DFT results

Compound, Space group, Functional, Result
Mn3Ga2Cr12Se24, No. 119, r2SCAN shifted to the HSE06 gap, refractive index at 589 nm (E ⊥ c) 3.79; refractive index n in the crystallographic c direction at λ = 589 nm 3.80
Fe5NiPt6, Cmmm, r2SCAN, occupation n_3d per Fe atom 6.5; band center ε_3d − EF of occupied Fe states -3.58 eV; occupation n_3d per Ni atom 8.8; band center ε_3d − EF of occupied Ni states -2.02 eV; occupation n_5d per Pt atom 9.0; band center ε_5d − EF of occupied Pt states -3.88 eV
Rb3OBr, No. 221, r2SCAN+rVV10, occupation n_4p per Rb atom 6.0; barycentre of the filled part of the Rb 4p band referenced to the valence band edge Ev -11.82 eV; occupation n_2p per O atom 5.4; barycentre of the filled part of the O 2p band referenced to the valence band edge Ev -0.61 eV; occupation n_4p per Br atom 5.7; barycentre of the filled part of the Br 4p band referenced to the valence band edge Ev -4.37 eV
C19H16N2OS, No. 1, r2SCAN+rVV10, average Bader charge of C 0.10 e; average Bader charge of H 0.12 e; average Bader charge of O -1.16 e; average Bader charge of N -1.30 e; average Bader charge of S -0.02 e
Pd8PtBi2, No. 71, r2SCAN, maximum ρλ over the transport axes 18.5 ×10⁻¹⁶ Ω m²
Ca3Pt2P3, Cmcm, r2SCAN, CIE L* 67; a* coordinate in CIELAB color space -2; CIE 1976 b* coordinate -2; C* value in CIELAB color space 2
Y7Cu3, P63mc, r2SCAN, formation energy -0.12 eV/atom
SrNiS2, P4/nmm, r2SCAN, net magnetic moment μ 0.00 μB per atom
RbHg2Br5, No. 11, r2SCAN+rVV10, average volume of rubidium atoms by Bader partitioning 31.0 Å3; average volume of mercury atoms by Bader partitioning 25.0 Å3; average volume of bromine atoms by Bader partitioning 37.0 Å3
La4Te3S, Cmmm, r2SCAN+rVV10, "plasma frequency 2.42 eV; rms band velocity at the Fermi level 4.07 ×10⁵ m/s; product of electrical resistivity ρ and carrier mean free path λ 36.7 ×10⁻¹⁶ Ω m²; ħω_p,min 1.84 eV; maximum plasma frequency 2.99 eV; ρλ product along the best axis 25.2 ×10⁻¹⁶ Ω m²"
CaNiCu4, No. 187, r2SCAN, bulk modulus 113 GPa
La8IrAg2, No. 12, r2SCAN, width of the hyperbolic frequency range 0.00 eV; average interband dielectric loss factor ε″ over the 800–2500 nm band 53